DFT results

Cd2Zn3SSe4 (C2), neutral Se-on-S antisite, 40-atom cell; HSE06; mean radial displacement of the defect's first coordination shell (positive outward): 0.087 Å; largest displacement of a host atom: 0.098 Å
CoGaB2O6 (R-3), neutral O vacancy, 40-atom cell; r2SCAN; mean radial displacement of the defect's first coordination shell (positive outward): 0.778 Å; largest displacement of a host atom: 0.971 Å
francium potassium chromium oxide FrK2CrO4 (I-42m, No. 121), neutral Cr vacancy (V_Cr), supercell of 32 atoms; r2SCAN; mean radial displacement of the defect's first coordination shell (positive outward): 0.218 Å; largest displacement of a host atom: 1.969 Å
Ba2PdAu3Zn4 intermetallic (P-4m2, No. 115), neutral antisite Au on the Zn sublattice (Au_Zn) (site 3 of 3), supercell of 30 atoms; r2SCAN; mean radial displacement of the defect's first coordination shell (positive outward): 0.248 Å; largest displacement of a host atom: 0.295 Å
hafnium nitride Hf4N5 (I4/m, No. 87), neutral N vacancy (V_N) (4-fold site), supercell of 36 atoms; r2SCAN; mean radial displacement of the defect's first coordination shell (positive outward): 0.203 Å; largest displacement of a host atom: 0.203 Å
Nb2PdS2Se4 (C2/m, No. 12), neutral Se vacancy (V_Se) (next to 2 Nb and 1 Pd), supercell of 27 atoms; r2SCAN+rVV10; mean radial displacement of the defect's first coordination shell (positive outward): 0.078 Å; largest displacement of a host atom: 0.172 Å
TiTaW2 (P-3m1), neutral W vacancy (next to 4 Ta, 3 Ti and 1 W), 36-atom cell; r2SCAN; mean radial displacement of the defect's first coordination shell (positive outward): -0.065 Å; largest displacement of a host atom: 0.093 Å
zirconium oxide Zr2O (P-31m, No. 162), neutral Zr vacancy (V_Zr), supercell of 27 atoms; r2SCAN; mean radial displacement of the defect's first coordination shell (positive outward): 0.116 Å; largest displacement of a host atom: 0.133 Å